{"compound": "2H-molybdenum disulphide", "system": "Gd substituting for Mo", "method": "r2SCAN+rVV10", "distance from the Gd atom to its nearest neighbour, S (charge 0) [Å]": 2.59, "displacement of the Gd atom from the lattice site (charge 0) [Å]": 0.03}
{"compound": "clean GaAs(110) surface", "system": "C atom (bonded to 3 H and Si; one of 3 alike) of intact adsorbed SiMe3(NMe2), surface concentration Γ = 0.74 nm⁻²", "method": "r2SCAN ΔSCF on r2SCAN+rVV10 geometries", "remark": "not checked against measurements", "core-level C 1s binding-energy shift (relative to C bonded to 3 H and Si in gaseous SiMe3(NMe2)) [eV]": -0.12, "initial-state part of the C 1s shift (relative to C bonded to 3 H and Si in gaseous SiMe3(NMe2)) [eV]": 1.23, "final-state (screening) part of the C 1s shift (relative to C bonded to 3 H and Si in gaseous SiMe3(NMe2)) [eV]": -1.35}
{"compound": "Sb_Si substitutional defect at the Σ11 (113) symmetric [1-10]-tilt grain boundary in fluorite NiSi2", "system": "Γ = 1/0.72 atoms/nm²", "method": "PBEsol", "remark": "not checked against measurements", "Rice-Wang change in the work of separation per solute atom (negative if embrittling) (solute at its most stable site on either fracture surface) [eV]": -0.88}
{"compound": "gaseous GaI3", "method": "r2SCAN+rVV10", "dimerisation energy (per dimer, negative if bound) [eV]": -0.85}